Compound, Space group, Method, Result
GaOs6B3, P63/mmc, r²SCAN, net moment 0.00 μB/atom
Lu2ScIr2, R-3, r²SCAN, volume 21.0 Å³/atom